Calculated properties

Compound; Space group; Method; me* [m_e]
triclinic C17H18O3; P-1, triclinic; r²SCAN+rVV10; 9.40
monoclinic InLiKF5; C2/c, monoclinic; r2SCAN; 0.70
orthorhombic TaSr2O3N; Immm, orthorhombic; r2SCAN; 0.30
CeGdO2Br2; P4mm; r²SCAN+rVV10; 2.40
Rb2MgBr3Cl; Immm; r²SCAN+rVV10; 0.37
monoclinic ZnMgKCl5; C2/c, monoclinic; r²SCAN+rVV10; 0.43
monoclinic Ru2O2F3; C2/c, monoclinic; r2SCAN; 2.20
monoclinic WTiAgO6; C2/c, monoclinic; r2SCAN; 2.10
CaZnSi2O6; C2/c; r2SCAN; 0.50
monoclinic Cu4Gd4Cs2S9; C2/m, monoclinic; r2SCAN; 0.92
monoclinic C10H14BrN3O2; Cc, monoclinic; r²SCAN+rVV10; 6.20
orthorhombic CrRb2Br2Cl2; Cmce, orthorhombic; r²SCAN+U+rVV10; 2.60